Calculated properties

LDA predicts that Pb₂ZrTiO₄S₂ [I4mm, no. 107] has an ε(0) of 35.